Simulation summary

When the reaction N-[C4H8O]* + HfCp(NMe2)3 → N-Hf(C5H5)(NMe2)2* + [C4H8O]NMe2* (HfCp(NMe2)3 = (cyclopentadienyl)tris(dimethylamido)hafnium) at a full inhibitor layer of butanal (bound by butanal → C4H8O*; 0.9 per nm²) on amorphous Si3N4 film surface with NH2 and NH site densities of 4.3 and 4.3 nm⁻², respectively (10 Pa gas pressure, 1.16 nm² cell) is calculated with transition-state theory on r2SCAN+rVV10 (remark: not checked against measurements; a structure isn't fully relaxed; from a constrained structure, not a true saddle; its edge-sharing tetrahedra may be unusually reactive; one patch of a glass that a learned potential made; the final products' energy is unknown; the slab has a lower form; with estimated vibrations), the log10 of the net turnover frequency in s⁻¹ at 150 °C, neglecting competing reactions is -58.4, the log10 of the net turnover frequency in s⁻¹ at 250 °C, neglecting competing reactions is -48.0 and the log10 of the net turnover frequency in s⁻¹ at 350 °C, neglecting competing reactions is -41.0.
When the reaction O-H* + HfCp2Cl2 → O-Hf(C5H5)Cl2* + CpH (HfCp2Cl2 = dichlorobis(cyclopentadienyl)hafnium) at a full inhibitor layer of acetic acid (bound by AcOH + OH* → C2H3O2* + H2O; 3.4 per nm²), less one molecule per cell, on a-SiO2 with an OH site density of 4.1 sites/nm² (10 Pa gas pressure, 1.45 nm² cell) is calculated with transition-state theory on rev-vdW-DF2//r2SCAN+rVV10 (remark: not checked against measurements; one patch of a glass that a learned potential made; the slab has a lower form; with estimated vibrations), the log10 of the net turnover frequency in s⁻¹ at 150 °C, neglecting competing reactions is -13.5, the log10 of the net turnover frequency in s⁻¹ at 250 °C, neglecting competing reactions is -11.6 and the log10 of the net turnover frequency in s⁻¹ at 350 °C, neglecting competing reactions is -10.2.
When the reaction OH* + HexSH → C6H13S* + H2O (HexSH = hexanethiol) on a-HfO2 with an OH site density of 6.7 sites/nm² (10 Pa gas pressure, 1.19 nm² cell) is calculated with transition-state theory on ωB97M-V//r2SCAN+rVV10 (remark: r2SCAN+rVV10 missed its lab check on sticking probabilities; a higher saddle may lie on the way; an approximate top, which may be no true saddle; one patch of a glass that a learned potential made), the log10 of the net turnover frequency in s⁻¹ at 150 °C, neglecting competing reactions is 4.3, the log10 of the net turnover frequency in s⁻¹ at 250 °C, neglecting competing reactions is 4.3, the log10 of the net turnover frequency in s⁻¹ at 350 °C, neglecting competing reactions is 4.0 and the log10 of the net turnover frequency in s⁻¹ at 450 °C, neglecting competing reactions is 3.5.
When the reaction HCOOH → CHO2* + H* (by C-H scission) on bare tungsten(110) (10 Pa gas pressure, 1.13 nm² cell) is calculated with transition-state theory on optB88-vdW//r2SCAN+rVV10 (remark: r2SCAN+rVV10 missed its lab check on sticking probabilities), the log10 of the net turnover frequency in s⁻¹ at 150 °C, neglecting competing reactions is 4.6, the log10 of the net turnover frequency in s⁻¹ at 250 °C, neglecting competing reactions is 4.5, the log10 of the net turnover frequency in s⁻¹ at 350 °C, neglecting competing reactions is 4.5 and the log10 of the net turnover frequency in s⁻¹ at 450 °C, neglecting competing reactions is 4.5.
We ran transition-state theory on ωB97M-V//r2SCAN+rVV10 on the reaction Ru(dmbd)(CO)2* + H2 → Ru(dmbd)(CO)2(H2) (which leaves the surface) on amorphous Al2O3 (7.2 OH/nm²) after the reaction Ru(dmbd)(CO)3 → Ru(dmbd)(CO)2* + CO (10 Pa gas pressure, 1.11 nm² cell) (remark: not checked against measurements; one patch of a glass that a learned potential made; the slab has a lower form) and found that its log10 of the net turnover frequency in s⁻¹ at 150 °C, neglecting competing reactions is -3.7, its log10 of the net turnover frequency in s⁻¹ at 250 °C, neglecting competing reactions is -2.2, its log10 of the net turnover frequency in s⁻¹ at 350 °C, neglecting competing reactions is -1.2 and its log10 of the net turnover frequency in s⁻¹ at 450 °C, neglecting competing reactions is -0.4.
We ran transition-state theory on r2SCAN+rVV10 on the reaction Hhfac → hfac* + H* (by O-H scission; Hhfac = hexafluoroacetylacetone (enol)) on bare molybdenum(110) (10 Pa gas pressure, 1.12 nm² cell) (remark: this method missed its lab check on sticking probabilities; a lower path may exist; with estimated vibrations) and found that its log10 of the net turnover frequency in s⁻¹ at 150 °C, neglecting competing reactions is 3.7, its log10 of the net turnover frequency in s⁻¹ at 250 °C, neglecting competing reactions is 4.2, its log10 of the net turnover frequency in s⁻¹ at 350 °C, neglecting competing reactions is 4.2 and its log10 of the net turnover frequency in s⁻¹ at 450 °C, neglecting competing reactions is 4.1.
We ran transition-state theory on optB88-vdW//r2SCAN+rVV10 on the reaction Ru(EtCp)2 → C14H17Ru* + H* (by C-H scission; Ru(EtCp)2 = bis(ethylcyclopentadienyl)ruthenium) at a full inhibitor layer of diethyl sulfide (bound by Et2S → C2H5S* + C2H5*; 2.5 per nm²) on bare ruthenium(0001) (10 Pa gas pressure, 1.57 nm² cell) (remark: not checked against measurements; an unconfirmed saddle; assumes that the H is carried off; the inhibitors move aside, over an unknown barrier; with estimated vibrations) and found that its log10 of the net turnover frequency in s⁻¹ at 150 °C, neglecting competing reactions is -4.2, its log10 of the net turnover frequency in s⁻¹ at 250 °C, neglecting competing reactions is -3.8 and its log10 of the net turnover frequency in s⁻¹ at 350 °C, neglecting competing reactions is -3.4.